DFT results

PBEsol predicts that Cd3ZnSe3Te (space group P3m1) has a volume of 28.2 Å³/atom.
MACE-MPA-0 (machine-learned potential) predicts that Co3Rh (space group R-3m) has a volume of 12.0 Å³/atom.
PBEsol predicts that Ta8CN7 (space group Pm) (under uniaxial strain of +3% in the [100] direction) has a volume of 12.9 Å³/atom.
MACE-MPA-0 (machine-learned potential) gives Ge3SnZr2O9 (space group Cmmm) (at 12 GPa) a volume of 13.0 Å³/atom.